DFT results

We ran BEEF-vdW (VASP, free layers: 2, k points: 12, layers: 6) on O on Ir(111) under -2% strain and found that its O adsorption energy at 1/4 ML is -1.47 eV, its O adsorption energy from 1/4 to 1/2 ML is -1.09 eV, its O adsorption energy from 1/2 to 1 ML is 0.0305 eV, its change in work function at 1/4 ML is 0.29 eV and its upright O vibration at 1/4 ML is 499 cm⁻¹.

When O on Pt(111) under +6% strain is calculated with r2SCAN (VASP, four layers), the O adsorption energy at 1/4 ML is -1.69 eV, the change in work function at 1/4 ML is 0.14 eV and the upright O vibration at 1/4 ML is 367 cm⁻¹.